First-principles data

We ran r2SCAN on fcc Cu Σ5 (001) twist grain boundary containing Au (Γ = 1/0.64 atoms/nm²) (remark: this method missed its lab check) and found that its segregation energy from a substitutional site in bulk Cu (negative if bound) (most stable site) is -0.55 eV.
When Ga at the coincidence interface of Cu(111) with Ta-terminated WC-type TaN(0001) (one solute atom per 0.66 nm², matched at 4:3 surface cells, rotated by 30°, TaN strained by -0.6% and -0.6%) is calculated with PBEsol (remark: not checked against measurements; an idealized interface, with no sites tried inside the TaN), the segregation energy from a substitutional site in bulk Cu (negative if bound) (most stable site) is -0.19 eV.
When F at the Cu(111)/Ta2N(0001) coincidence interface (trigonal Ta2N, Ta-terminated) (substitutional on Cu (0.2 Å from the interface plane, one solute per 0.72 nm²), 13:9 commensurate cells, misorientation 13.9°, Ta2N strains -1.2% and -1.2%) is calculated with r2SCAN (remark: not checked against measurements; an idealized interface, with no sites tried inside the Ta2N; the solute relaxes over 1 Å off that site), the segregation energy from a substitutional site in bulk Cu (negative if bound) is -0.47 eV.
We ran r2SCAN on tantalum segregated at the Cu(001)∥TiN(001) coincidence interface (0.83 nm² of interface per solute atom, surface cell ratio 13:9, relative rotation 33.7°, residual TiN strain 1.5% / 1.5%) (remark: not checked against measurements; an idealized interface, with no sites tried inside the TiN) and found that its segregation energy from a substitutional site in bulk Cu (negative if bound) (most stable site) is -1.45 eV.
When interfacial P at coincident Cu(111)/Ti(0001) (solute replacing Cu at its most open site, area per solute 0.66 nm², 4:3 surface unit-cell matching, misorientation 30°, Ti ε = -0.6% / -0.6%) is calculated with r2SCAN (remark: not checked against measurements; an idealized interface, with no sites tried inside the Ti), the segregation energy from a substitutional site in bulk Cu (negative if bound) is -0.61 eV.
We ran r2SCAN on interfacial Y at coincident Cu(111)/Ru(0001) (Cu-site substitution 3.2 Å from the interfacial plane, one impurity atom per 0.72 nm², supercell of 13:12 surface unit cells, 16.1° in-plane rotation, -2.7% and -2.7% strain applied to Ru) (remark: not checked against measurements; an idealized interface, with no sites tried inside the Ru) and found that its segregation energy from a substitutional site in bulk Cu (negative if bound) is -0.14 eV.
When Co at the coincidence interface of Cu(111) with two sheets of 2H-MoS2 (1.04 nm² of interface per solute atom, surface cell ratio 19:12, relative rotation 6.6°, residual MoS2 strain -0.2% / -0.2%) is calculated with RPBE+D4 (remark: not checked against measurements; an idealized interface, with no sites tried inside the MoS2), the segregation energy from a substitutional site in bulk Cu (negative if bound) (most stable site) is -0.58 eV.
When Ar segregant at the coincidence interface between Cu(111) and β-Si3N4(0001) (0.50 nm² of interface per solute atom, surface cell ratio 9:1, relative rotation 0°, residual Si3N4 strain -0.3% / -0.3%) is calculated with RPBE (remark: not checked against measurements; an idealized interface, with no sites tried inside the Si3N4), the segregation energy from a substitutional site in bulk Cu (negative if bound) (most stable site) is -2.11 eV.